Computed values

We ran r²SCAN on the Sc-Ag-Bi compound ScAgBi2 in P4/mmm and found that its ρλ figure of merit along the worst transport axis is 15.6 ×10⁻¹⁶ Ω m².
We ran r²SCAN on TiNbSb (titanium niobium antimonide) in I4/mmm and found that its ρλ figure of merit along the worst transport axis is 43.2 ×10⁻¹⁶ Ω m².
When Sc4SiAsS2 in P2/m is calculated with r²SCAN, the ρλ figure of merit along the worst transport axis is 22.8 ×10⁻¹⁶ Ω m².
When InBi2 in I4/mmm is calculated with r2SCAN+rVV10, the ρλ figure of merit along the worst transport axis is 36.1 ×10⁻¹⁶ Ω m².
We ran r²SCAN on ZrTiAs2 in P-6m2 and found that its ρλ figure of merit along the worst transport axis is 40.0 ×10⁻¹⁶ Ω m².
When kappa-phase Zr9Mo4O3 is calculated with r²SCAN, the ρλ figure of merit along the worst transport axis is 40.5 ×10⁻¹⁶ Ω m².
When the Y-Au compound Y3Au in Cmcm is calculated with r²SCAN, the ρλ figure of merit along the worst transport axis is 54.5 ×10⁻¹⁶ Ω m² and the transport spin polarisation is -11 %.
When Ca2Pt6BP in Pmmn is calculated with r²SCAN, the ρλ figure of merit along the worst transport axis is 34.8 ×10⁻¹⁶ Ω m².
When the Co-Ni-Pt compound CoNiPt2 in Pmmm is calculated with r²SCAN, the ρλ figure of merit along the worst transport axis is 10.2 ×10⁻¹⁶ Ω m² and the transport spin polarisation is 42 %.
When the Ca-Ni-Ga compound Ca2NiGa3 in Cm is calculated with r²SCAN, the ρλ figure of merit along the worst transport axis is 33.9 ×10⁻¹⁶ Ω m².
When Ti3NiIr2In2Al in Amm2 is calculated with r²SCAN, the ρλ figure of merit along the worst transport axis is 164 ×10⁻¹⁶ Ω m².
When NbRhTe4 (niobium rhodium telluride) in Pmn2_1 is calculated with r2SCAN+rVV10, the ρλ figure of merit along the worst transport axis is 243 ×10⁻¹⁶ Ω m².
When Mg2CoAuN (magnesium cobalt gold nitride) in P4/mmm is calculated with r²SCAN, the ρλ figure of merit along the worst transport axis is 43.2 ×10⁻¹⁶ Ω m².
We ran r2SCAN+rVV10 on the Ba-Ag-Zn-Bi compound Ba2Ag3ZnBi4 in P-4m2 and found that its ρλ figure of merit along the worst transport axis is 993 ×10⁻¹⁶ Ω m².
We ran r2SCAN+rVV10 on HgSnSe (mercury tin selenide) in P3m1 and found that its ρλ figure of merit along the worst transport axis is 114 ×10⁻¹⁶ Ω m².
We ran r²SCAN on the Mg-Pd-Zn compound Mg2Pd3Zn in Cmmm and found that its ρλ figure of merit along the worst transport axis is 15.8 ×10⁻¹⁶ Ω m².